| Crystal | Symmetry | System | Method | Remark | Result |
|---|---|---|---|---|---|
| tetragonal Ta2Ru3Co3 | P-4m2, tetragonal | Pt_Co center (next to 4 Co, 4 Ru and 4 Ta), 1 in 12 | BLYP | doubtful: it includes the strain energy of another functional's geometry | substitution energy -0.78 eV |
| Co5Ag3 | Cmmm | - | EAM (force field) | - | elastic Debye temperature 325.4 K |